With DFT-r2SCAN, we obtain for Sr4La2MgRu2O12 (P4/nmm) a Mg-site V_zz of 3.15 ×10²¹ V/m², an asymmetry parameter η of the Mg EFG tensor of 0.00, a modulus of the magnesium nuclear quadrupole coupling e²Qq/h of 15.2 MHz and a max. NQR freq. (Mg) of 4.55 MHz.